Computed values

Task: estimate the BEEF-vdW result for W5MoN6 (space group P3m1) (under biaxial strain of +1% in the (0001) plane).
Answer: average volume per atom 12.1 Å³/atom

Q: What does r2SCAN give for CsScCdF6 (space group P312)?
A: The average volume per atom is 20.4 Å³/atom.

Q: What does LDA give for YInF6 (space group R-3) (remark: doubtful: it relaxed to a cell whose proportions differ from the given one's by over 8%)?
A: The average volume per atom is 13.9 Å³/atom.

Task: estimate the r²SCAN+rVV10 result for Ge2TiCl7F (space group Cm).
Answer: average volume per atom 24.2 Å³/atom